First-principles data

* orthorhombic FeAs2 in Pnnm: BLYP theoretical band gap 0.29 eV; vs expt.: band gap = 0.2 eV (marcasite)